Computed values

Fe2ZrSiC [Cmcm] by r2SCAN -> volume 13 Å3/atom
TaGeAs [P4/nmm] by r²SCAN+rVV10 -> volume 17 Å3/atom
La8PbSrSi6O26 [P3], (10-12) face by r2SCAN -> surface energy σ 1.0 J/m2
VAl6Lu17O36 [P1] by r2SCAN -> computed energy band gap 1.4 eV
Zr8C3N2 [C2/m] by r2SCAN -> net magnetic moment μ 0.0 μ_B/atom
chalcopyrite CdSnP2 [I-42d] by evGW0 -> computed energy band gap 1.2 eV; vs measured: band gap 1.2 eV
MgBa2O3 [C2/c], (001) face by r2SCAN -> surface energy σ 0.8 J/m2
Hf5Ge3B [P63/mcm], ISPIN = 1 by r2SCAN -> formation energy -0.8 eV atom⁻¹
InZnBa3 [Cmcm] by r²SCAN+rVV10 -> shear modulus 11 GPa, Young's modulus E 27 GPa
Ga3Ce [P63/mmc] by r2SCAN -> net magnetic moment μ 0.0 μ_B/atom
Pt3Y5 [P63/mcm] by r2SCAN -> formation energy -1.0 eV atom⁻¹
Nb3Sr2RbO10 [P4/mbm] by r2SCAN -> bulk elastic modulus 95 GPa